{"formula": "TiPdGe", "sg": "Pnma, orthorhombic", "case": "biaxially strained by -1.5% in the (100) plane, cell otherwise fixed", "xc": "DFT-r2SCAN", "average distance from each atom to its closest neighbor [Å]": 2.494, "shortest Ge–neighbor distance in the first coordination shell [Å]": 2.425, "longest Ge–X distance (X = first-shell neighbor) [Å]": 2.772}
{"formula": "Au₄Ag₂Li₃", "sg": "C2/m, monoclinic", "case": "constrained to the Au₄Cu₂Li₃ lattice", "xc": "DFT-PBEsol", "average distance from each atom to its closest neighbor [Å]": 2.658, "⟨d⟩ from the Ag site to its 12 NNs [Å]": 2.731}
{"formula": "AgCuIn2S4", "sg": "I-42m", "case": "+1.12% shear strain between [001] and [110]", "xc": "DFT-HSE06", "average distance from each atom to its closest neighbor [Å]": 2.399, "shortest In–neighbor distance in the first coordination shell [Å]": 2.483, "longest In–X distance (X = first-shell neighbor) [Å]": 2.486}
{"formula": "Ni₂HgGa", "sg": "P4₂/mmc, tetragonal", "case": "constrained to the Ir₂HgGa lattice", "xc": "DFT-r2SCAN", "average distance from each atom to its closest neighbor [Å]": 2.618, "⟨d⟩ from the Ni site to its 12 NNs [Å]": 2.802}
{"formula": "iron monosulfide", "sg": "P6̄m2, hexagonal", "case": "constrained to the TiS lattice", "xc": "DFT-PBEsol", "average distance from each atom to its closest neighbor [Å]": 2.449, "⟨d⟩ from the Fe site to its 6 NNs [Å]": 2.449}
{"formula": "Ni₆SiGe", "sg": "R3̄m, rhombohedral", "case": "+1.5% strain along [0001], no Poisson relaxation", "xc": "DFT-r2SCAN", "average distance from each atom to its closest neighbor [Å]": 2.460, "shortest Ni–neighbor distance in the first coordination shell [Å]": 2.455, "longest Ni–X distance (X = first-shell neighbor) [Å]": 2.544}
{"formula": "Cs4CdSc2Cl12", "sg": "R-3m", "case": "+3.38% shear strain between [11-20] and [1-100]", "xc": "DFT-HSE06", "average distance from each atom to its closest neighbor [Å]": 2.737, "shortest Cs–neighbor distance in the first coordination shell [Å]": 3.538, "longest Cs–X distance (X = first-shell neighbor) [Å]": 3.989}
{"formula": "Sn4Si3Ge", "sg": "P3m1", "case": "+1.5% biaxial strain in the (0001) plane, other dimensions held", "xc": "DFT-HSE06", "average distance from each atom to its closest neighbor [Å]": 2.511, "shortest Sn–neighbor distance in the first coordination shell [Å]": 2.635, "longest Sn–X distance (X = first-shell neighbor) [Å]": 2.858}